Simulation summary

* Co (space group Fm-3m), A step (close-packed, with a square microfacet) on the (111) surface, unreconstructed, one layer high, from the vicinal (557) surface with terraces 12.0 Å wide, for the Co atom with 10 neighbours within 2.94 Å: DFT (PBEsol) outward displacement from the bulk site (normal to the vicinal surface) 0.05 Å, mean change in its bond lengths from the bulk 0.0 %, centre of its occupied d states (relative to the Fermi level) -2.15 eV, atomic magnetic moment 1.70 μB